Calculated properties

Q: What does B2GP-PLYP-D3(BJ)//ωB97X-D3(BJ) give for the gas-phase dissociation ScCp2(SH) → ScCp(SH) + Cp (remark: not checked against measurements)?
A: The bond dissociation energy at 0 K is 4.66 eV.

Q: What does HSE06 on r2SCAN+rVV10 geometries give for Sb-doped 2H-WS₂ (P63/mmc) with 2.08% of S sites substituted (7.7×10²⁰ cm⁻³) (layered bulk, neutral dopants in a periodic supercell, undoped r2SCAN+rVV10 lattice parameters, without SOC) (remark: this method missed its lab check)?
A: The optical effective mass of the holes is 0.828 m_e and the unscreened plasma energy is 1.13 eV.

Q: What does harmonic transition-state theory on optB88-vdW//rev-vdW-DF2 give for the reaction SiH3CH3* → CH3* + SiH3* on Ru/Si-terminated CsCl-type RuSi(110) precovered with 13.4 O per nm² (surface cell area 0.97 nm²) (remark: the same calculation in rev-vdW-DF2 missed its lab check on clean surfaces' barriers; the surface itself rearranges; the layer rearranges into a lower form than its reference; it may split as it lands; the layer has a lower arrangement that the search missed; counts from the reactant's rearranged layer; the top may be too high, as its layer is in a higher form than the reactant's; may include a further rebuilding of the surface)?
A: The log10 of the forward rate constant in s⁻¹ (200 °C) is -30.8, the log10 of the forward rate constant in s⁻¹ (300 °C) is -23.6 and the log10 of the forward rate constant in s⁻¹ (400 °C) is -18.5.

Task: estimate the LAK on r2SCAN geometries result for an O atom (neighbours Zn at 1.92 Å (which has 5 O), In at 2.12 Å (5 O), Zn at 2.13 Å (4 O), In at 2.17 Å (6 O); 2.51 Å from the defect) at interstitial H (charge -1; as H on metal; nearest metals Zn at 1.7 Å, In at 1.9 Å, In at 2.7 Å, In at 3.3 Å and Ga at 3.3 Å) in amorphous In-Ga-Zn oxide (In:Ga:Zn = 5:1:3) (remark: such values missed their lab check; a learned potential made the glass; usually not the lowest form at this charge).
Answer: quadrupole coupling C_Q of ¹⁷O 2.40 MHz and field-gradient asymmetry η 0.32

Q: What does r2SCAN+rVV10 give for the reaction Si-O + H2 → Si-H + H-O of one molecule with one Si-O bond in glassy MgSiO₃ (at one typical 1.73 Å bond of the attacked SiO4 unit, leaving O shared by 2 Si and 1 Mg, its other bonds at 94° and 158° to this one) (remark: a learned potential made the glass)?
A: The zero-point correction to the energy of the molecule beside the bond before it reacts (relative to the free gas and the empty glass) is 0.23 eV.

Task: estimate the RPBE-D3//r2SCAN+rVV10 result for SiH2(NHtBu)2 adsorbed on bare hexagonal La2O3(0001) (molecular adsorption, coverage 0.83 nm⁻²) (remark: not checked against measurements).
Answer: adsorption energy (negative if bound) -1.40 eV

Task: estimate the r2SCAN molecular dynamics result for the recoil ejection of P from the surface of (110) face of InP with no adsorbed species (single trajectory, 6.967 eV given to the P 0.01 Å lower than the top atom of the slab (3 P-In bonds to the surface), directed 50° off the outward normal along a random unobstructed azimuth, 1.47 nm² lateral cell, 0 K).
Answer: gain in potential energy (at 127.93 fs) 5.06 eV

Q: What does binary-encounter-Bethe (BEB) theory on G0W0 levels//ωB97X-D3(BJ) give for gaseous Ru(OH) (name: hydroxoruthenium) (remark: not checked against measurements)?
A: The electron-impact ionization rate coefficient (Maxwellian electrons, kT = 2 eV) is 9.3e-16 m³/s, the electron-impact ionization rate coefficient (Maxwellian electrons, kT = 3 eV) is 5.1e-15 m³/s, the electron-impact ionization rate coefficient (Maxwellian electrons, kT = 5 eV) is 2.3e-14 m³/s and the electron-impact ionization rate coefficient (Maxwellian electrons, kT = 10 eV) is 9e-14 m³/s.

Q: What does r²SCAN give for In2O3 (Ia-3) with Pb on 1.56% of the In sites (4.8×10²⁰ cm⁻³) (periodic array of neutral dopants, site beside 6 O, at the undoped r2SCAN lattice, site symmetry 2, no spin-orbit coupling) (remark: not checked against measurements; another form is close in energy, and other methods may prefer it)?
A: The spectral weight kept by the unfolded band (at the Fermi surface) is 61 %, the share of the band on Pb (at the Fermi surface) is 17 % and the share of the band on the replaced atom before doping (at the Fermi surface) is 0.9 %.

Q: What does PBEsol ΔSCF on r2SCAN+rVV10 geometries give for an F atom (bonded to Hf of the surface; accepting an H bond from O) of reacted NF3 (split into FNO (with O from the slab, with no bond to the surface) and 2 × F (on Hf)) on hydroxylated monoclinic HfO2(-111), with 2.3 terminal OH, 2.3 bridging OH and 2.3 H2O per nm² (coverage 0.76 per nm²) (remark: its lab check passed, but had no case like this; other products may be lower)?
A: The core-level F 1s binding energy (from the vacuum level of the adsorbate-free surface, calibrated to one measured line) is 689.11 eV.

Q: What does rev-vdW-DF2 give for MoH2Cp2 adsorbed on Si-terminated tetragonal MoSi2(112) precovered with 4.8 CH3 per nm² (1.65 nm² cell)?
A: The net Bader charge on the adsorbate is 0.07 e, the work function change on adsorption is -0.25 eV and the highest harmonic wavenumber of the adsorbate is 3170 cm-1.

Task: estimate the LAK on r2SCAN geometries result for an O atom (bonded to 3 In and 1 Ga at 2.17 to 2.30 Å) in amorphous In-Ga oxide (In:Ga = 3:1) (defect-free, quenched sample 7) (remark: such values missed their lab check; a learned potential made the glass).
Answer: quadrupole coupling C_Q of ¹⁷O 3.87 MHz

Q: What does HSE06 on r2SCAN geometries give for a Ga atom (bonded to 4 O; 3.74 Å from the defect) at an O vacancy with one H 2.8 Å away (charge -1; as H on metal; the missing O was bonded to 2 Ga and 1 Zn; the metals nearest to the vacant site are Ga at 1.5 Å, Ga at 1.5 Å, Zn at 2.6 Å, Ga at 3.5 Å and Zn at 3.5 Å) in a-GaZnO (Ga:Zn = 2:1) (remark: such values missed their lab check; a learned potential made the glass; metals trap two of the electrons)?
A: The quadrupole coupling C_Q of ⁷¹Ga is 13.2 MHz.

Q: What does rev-vdW-DF2 give for an ordered monolayer of the sulfonic acid C4H10O3S (R-SO3H → RSO3* + H*, R = butyl, H* on a surface anion) on bare m-ZrO₂(1̄11) surface (remark: not checked against measurements; a small difference, which magnifies errors)?
A: The reaction energy per added molecule (on going from 2.25 to 4.51 per nm², negative if favourable) is -1.7 eV.

Q: What does r²SCAN give for Cl replacing O complexed with Ca replacing Al (ClO–CaAl) in alpha-aluminum(III) oxide (energetically preferred configuration in each charge state) (remark: not checked against measurements)?
A: The transition level above valence band (+1/0) is 0.23 eV, the pressure coefficient of the transition level's height above the valence band (+1/0) is -4 meV/GPa and the pressure coefficient of the transition level's depth below the conduction band (+1/0) is 53 meV/GPa.

Task: estimate the HSE06 ΔSCF on r2SCAN+rVV10 geometries result for an O atom (bonded to C and Si, and to Si of the surface) of intact adsorbed SiPh(OMe)3 on dried amorphous SiO2, with strained, exposed Si and 1.4 free OH per nm² (coverage 0.69 per nm²) (remark: its lab check passed, but had no case like this; one small patch, and a learned potential made the glass; the surface is metastable, as it has a lower form; at best metastable, as a reacted form is lower).
Answer: core-level O 1s binding energy (from the vacuum level of the adsorbate-free surface, calibrated to one measured line) 540.00 eV and core-level O 1s binding-energy shift (relative to the substrate's own line) 1.84 eV